DFT results

Compound	Space group	System	Functional	Remark	Work function Φ [eV]
LiYbO2	-	(001) film, about 7 Å thick, with Y for the outermost Yb	WC	-	4.03
HfSi2	-	(0001) film, about 11 Å thick, with Zr for the outermost Hf	HSE	-	3.37
MgHf4InN2	P-6m2	(11-20) surface, 8.0 Å film	r²SCAN	-	3.38
MgSc4AgZn2	R-3m	(11-20) surface, 7.2 Å film	GGA-PBEsol	-	3.90
ZnNi$_{2}$La$_{2}$ (100)	Immm	8.6-Å-thick slab	HSE12s+SOC	-	2.86
Ir2In3	P-3m1	(0001) surface, 16.5 Å film	LDA	-	4.40
MoVTaC$_{2}$ (11$\bar{2}$0)	R3m	4.5-Å-thick slab	HSE	-	3.71
CoFe$_{2}$Mn$_{2}$ (11$\bar{2}$0)	R3m	4.8-Å-thick slab	GGA-PBEsol	doubtful	4.30
YAsS (010)	Pnma	5.7-Å-thick slab	r²SCAN	-	4.76
Ti$_{3}$HfC$_{2}$N$_{2}$ (110)	P4mm	6.5-Å-thick slab	HISS	-	3.14
PdMnP (100)	P4/nmm	9.1-Å-thick slab	HSE	-	4.31
BiHfMg (100)	P4/nmm	10.8-Å-thick slab	GGA-PBEsol	-	3.96
AlMoTiC (11$\bar{2}$0)	P6$_{3}$mc	6.0-Å-thick slab	HISS	-	3.55
AlZn$_{2}$BaGe (100)	I4mm	13.3-Å-thick slab	LDA	-	2.95
Hf$_{4}$Se (100)	I$\bar{4}$2d	8.2-Å-thick slab	r²SCAN	-	3.20
marcasite-type OsTe$_{2}$ (100)	-	15.8-Å-thick slab	HISS	-	4.69